Calculated properties

A Ta interstitial defect in ZB GaAs (charge state +1, S = 1, approximately C_3v symmetry) was studied in r2SCAN on HSE06 geometries, where its summed spin population Σρ(As) equals 0.53 electrons, its summed spin population Σρ(Ga) equals 0.25 electrons and its summed spin population Σρ(Ta) equals 1.22 electrons.